Calculated properties

HSE06+D3 predicts that FeO4 in I-42m has an elastic constant C33 of 13.03 GPa, an elastic constant C44 of 4.26 GPa and a ν_H of 0.216.

DFT (PBEsol) predicts that N4 Ti4 V1 in I4/m has an elastic constant C33 of 541.6 GPa, an elastic constant C44 of 141.2 GPa, a ν_H of 0.236, an isotropic aggregate V_P of 9.279 km s⁻¹, a transverse acoustic velocity v_T in polycrystalline form of 5.457 km s⁻¹ and an elastic Debye temperature θ_D of 836.4 K.

r2SCAN meta-GGA gives Al1 Mg8 in I4/mmm an elastic constant C33 of 67.01 GPa, an elastic constant C44 of 30.83 GPa, a ν_H of 0.254, an isotropic aggregate V_P of 6.364 km s⁻¹, a transverse acoustic velocity v_T in polycrystalline form of 3.652 km s⁻¹ and an elastic Debye temperature θ_D of 432.5 K.

r2SCAN meta-GGA predicts that Al1 Mg2 Y3 in P-3m1 has an elastic constant C33 of 125.6 GPa, an elastic constant C44 of 30.02 GPa, a ν_H of 0.226, an isotropic aggregate V_P of 5.191 km s⁻¹, a transverse acoustic velocity v_T in polycrystalline form of 3.089 km s⁻¹ and an elastic Debye temperature θ_D of 343.9 K.

HSE06 hybrid DFT predicts that Ag1 Al4 Co2 Ru1 in I4/mmm has an elastic constant C33 of 265.8 GPa, an elastic constant C44 of 112.7 GPa, a ν_H of 0.250, an isotropic aggregate V_P of 6.789 km s⁻¹, a transverse acoustic velocity v_T in polycrystalline form of 3.917 km s⁻¹ and an elastic Debye temperature θ_D of 554.3 K.

r2SCAN meta-GGA gives Ba2 S5 Zr2 in P4/mmm an elastic constant C33 of 70.61 GPa, an elastic constant C44 of 22.09 GPa, a ν_H of 0.282, an isotropic aggregate V_P of 4.897 km s⁻¹, a transverse acoustic velocity v_T in polycrystalline form of 2.698 km s⁻¹ and an elastic Debye temperature θ_D of 302.7 K.

HSE06+D3 gives Cl1 Sb1 Se1 in P6_3mc an elastic constant C33 of 17.36 GPa, an elastic constant C44 of 5.24 GPa and a ν_H of 0.261.

rev-vdW-DF2 predicts that silicon monophosphide (SiP) in R-3m has an elastic constant C33 of 39.89 GPa, an elastic constant C44 of 15.74 GPa and a ν_H of 0.192.

DFT (PBEsol) gives In2 Ni5 Pb1 in I4/mmm an elastic constant C33 of 174.1 GPa, an elastic constant C44 of 81.01 GPa and a ν_H of 0.390.

DFT (PBEsol) predicts that Co2 Pb5 in R-3m has an elastic constant C33 of 108.3 GPa, an elastic constant C44 of 39.80 GPa, a ν_H of 0.343, an isotropic aggregate V_P of 2.970 km s⁻¹, a transverse acoustic velocity v_T in polycrystalline form of 1.451 km s⁻¹ and an elastic Debye temperature θ_D of 169.8 K.

r2SCAN meta-GGA gives Ag2 Ga2 Sc1 Sr1 in P-3m1 an elastic constant C33 of 91.98 GPa, an elastic constant C44 of 22.83 GPa, a ν_H of 0.261, an isotropic aggregate V_P of 4.240 km s⁻¹, a transverse acoustic velocity v_T in polycrystalline form of 2.413 km s⁻¹ and an elastic Debye temperature θ_D of 284.3 K.

HSE06 hybrid DFT gives Ga1 Mg1 Pt6 in P4/mmm an elastic constant C33 of 313.2 GPa, an elastic constant C44 of 110.3 GPa, a ν_H of 0.331, an isotropic aggregate V_P of 4.398 km s⁻¹, a transverse acoustic velocity v_T in polycrystalline form of 2.210 km s⁻¹ and an elastic Debye temperature θ_D of 299.8 K.

DFT (PBEsol) predicts that In3ScO6 in R-3 has an elastic constant C33 of 204.9 GPa, an elastic constant C44 of 63.56 GPa, a ν_H of 0.334, an isotropic aggregate V_P of 6.198 km s⁻¹, a transverse acoustic velocity v_T in polycrystalline form of 3.097 km s⁻¹ and an elastic Debye temperature θ_D of 441.6 K.

HSE06 hybrid DFT predicts that Ti4AlGeC2 in P-6m2 has an elastic constant C33 of 321.4 GPa, an elastic constant C44 of 131.6 GPa, a ν_H of 0.178, an isotropic aggregate V_P of 8.329 km s⁻¹, a transverse acoustic velocity v_T in polycrystalline form of 5.211 km s⁻¹ and an elastic Debye temperature θ_D of 719.3 K.

HISS gives Al5 Rh1 Ti4 in P4/mmm an elastic constant C33 of 195.2 GPa, an elastic constant C44 of 132.6 GPa, a ν_H of 0.223, an isotropic aggregate V_P of 7.512 km s⁻¹, a transverse acoustic velocity v_T in polycrystalline form of 4.485 km s⁻¹ and an elastic Debye temperature θ_D of 593.3 K.

r2SCAN meta-GGA gives Mg4 Pd1 Pt2 in R-3m an elastic constant C33 of 142.3 GPa, an elastic constant C44 of 39.55 GPa, a ν_H of 0.318, an isotropic aggregate V_P of 4.302 km s⁻¹, a transverse acoustic velocity v_T in polycrystalline form of 2.224 km s⁻¹ and an elastic Debye temperature θ_D of 285.6 K.